Calculated properties

1. Ni interstitial in hydrogenated amorphous silicon carbonitride (a-SiCN:H, 39 at.% H), charge state q = 0, arithmetic mean over cells: r2SCAN (remark: not checked against measurements; the glass is a bond-switching model; a saddle is unconfirmed) migration barrier over 10 Å from the lowest-energy site 1.74 eV
2. added La atom in a-ZrO2, charge state q = +3, arithmetic mean over cells: PBEsol on r²SCAN geometries (remark: not checked against measurements; a learned potential made the glass; a lower path may be missing; a saddle is unconfirmed) migration barrier over 10 Å from the lowest-energy site 6.30 eV
3. aluminum interstitial in amorphous hydrogenated silicon, 10 at.% hydrogen, charge state q = +1, arithmetic mean over cells: r²SCAN+rVV10 on r²SCAN geometries (remark: not checked against measurements; a learned potential made the glass; a saddle is unconfirmed) migration barrier over 10 Å from the lowest-energy site 2.26 eV
4. an extra Mg atom in amorphous SiO2 with one OH group to six Si, charge +2, mean over cells: r2SCAN (remark: not checked against measurements; the glass is a bond-switching model; a lower path may be missing) migration barrier over 10 Å from the lowest-energy site 1.84 eV
5. extra Mo atom in organosilicate glass (SiCOH) with one methyl group to three Si, charge state q = +1, arithmetic mean over cells: r²SCAN+rVV10 on r²SCAN geometries (remark: not checked against measurements; the glass is a bond-switching model) migration barrier over 10 Å from the lowest-energy site 0.73 eV
6. an extra Mg atom in amorphous Ta2O5, charge +2, mean over cells: DD-PBE0 on r²SCAN geometries (remark: not checked against measurements; a learned potential made the glass) migration barrier over 10 Å from the lowest-energy site 1.74 eV
7. added Ca atom in a-AlN, charge state q = +2, arithmetic mean over cells: HSE06 on r²SCAN geometries (remark: not checked against measurements; a learned potential made the glass; a lower path may be missing) migration barrier over 10 Å from the lowest-energy site 3.43 eV
8. an extra Mo atom in amorphous SiBCN with 8% H, charge 0, mean over cells: r2SCAN (remark: not checked against measurements; the glass is a bond-switching model; the guest binds to a flaw of the glass in some cells; a lower path may be missing; an electronic state is unsure) migration barrier over 10 Å from the lowest-energy site 4.72 eV
9. added Ru atom in a-AlN, charge state q = +1, arithmetic mean over cells: r2SCAN (remark: not checked against measurements; a learned potential made the glass) migration barrier over 10 Å from the lowest-energy site 3.31 eV
10. additional Ba atom in F-doped silica glass (SiOF) with 7% F, charge state q = +2, arithmetic mean over cells: PBEsol on r²SCAN geometries (remark: not checked against measurements; the glass is a bond-switching model) migration barrier over 10 Å from the lowest-energy site 1.09 eV
11. yttrium interstitial in hydrogenated silicon nitride glass (SiN:H), 20 at.% hydrogen, charge state q = +1, arithmetic mean over cells: HSE06 on r²SCAN geometries (remark: not checked against measurements; the glass is a bond-switching model; a lower path may be missing) migration barrier over 10 Å from the lowest-energy site 4.02 eV
12. an extra Ni atom in organosilicate glass (SiCOH) with two methyl groups to three Si, charge 0, mean over cells: PBEsol on r²SCAN geometries (remark: not checked against measurements; the glass is a bond-switching model; a saddle is unconfirmed) migration barrier over 10 Å from the lowest-energy site 1.24 eV